Computed values

wurtzite GaN, pair made of interstitial lithium and an iron dopant on a gallium site, charge 0, spin 2, about Cs symmetry, nucleus: Ga with 4 N at 1.92 to 1.95 Å, 3.01 Å from the atom with the most spin | PBEsol on HSE06 geometries (remark: the isotropic part lacks core polarization) | A_iso(⁶⁹Ga): 11.2 MHz | ⁶⁹Ga anisotropic hyperfine parameter b (A∥ = a + 2b): 0.91 MHz
monoclinic Ga₂O₃, pair made of interstitial oxygen and a hafnium dopant on a gallium site, charge 0, spin 1/2, on the Ga site with 6 O at a mean 2.00 Å, about C1 symmetry, nucleus: Ga with 5 O at 1.86 to 2.00 Å, 2.0 Å from the atom with the most spin | r2SCAN on HSE06 geometries (remark: this charge is never the stable one; the isotropic part lacks core polarization; in a test radical the isotropic part was over 25% off the all-electron value) | A_iso(⁶⁹Ga): -85.0 MHz | ⁶⁹Ga anisotropic hyperfine parameter b (A∥ = a + 2b): -1.99 MHz